According to LDA, InGa2AlP3As (Cm) has a mixing enthalpy with respect to R3m Ga3AlP3As and R3m In3AlP3As of 12.66 meV atom⁻¹.